optB86b-vdW predicts that a 5-layer stack of H-MoTe2 in AbA CaC AbA BcB CaC stacking (sites lettered from the bottom, anions in capitals) (remark: not checked against measurements) has a mean electrostatic potential at layer 2's atoms minus layer 1's (from the bottom) of 60.7 mV, a mean electrostatic potential at layer 3's atoms minus layer 2's (from the bottom) of -54.2 mV, a mean electrostatic potential at layer 4's atoms minus layer 3's (from the bottom) of -57.2 mV and a mean electrostatic potential at layer 5's atoms minus layer 4's (from the bottom) of -63.8 mV.